First-principles data

| crystal | space group | method | max. atomic moment [Bohr magnetons] | saturation magnetization [T] | unsigned degree of spin polarisation at EF [%] | energy by which FM order is favored over the best competing order [meV per magnetic atom] |
|---|---|---|---|---|---|---|
| Mn-Hf-Al compound Mn₂HfAl | #225 | r2SCAN | 3.16 | 1.01 | 39 | 33.9 |